Computed values

With r2SCAN+rVV10, we obtain for the reaction MoO2Br2 → MoO2Br* + Br* on clean Co(0001) (cell footprint 0.84 nm²) a Mo-Br distance at the transition state (a bond that the reaction breaks) of 3.02 Å, a lower bound on the transition state's imaginary frequency of 37 cm-1 and a zero-point correction to the transition-state energy (relative to the separated reactants) of -0.01 eV.
Calculations on the reaction MoO2Br2 → MoO2Br* + Br* on bare TiN(100) (1.16 nm² cell) with r2SCAN+rVV10 yield a Mo-Br distance at the transition state (a bond that the reaction breaks) of 4.06 Å, a lower bound on the transition state's imaginary frequency of 35 cm-1 and a zero-point correction to the transition-state energy (relative to the separated reactants) of 0.02 eV.